First-principles data

crystal, theory, E_form [eV per atom], measured
nickeline (NiAs), DFT (PBEsol), -0.34, formation enthalpy = -73.3 kJ/mol (298.15 K)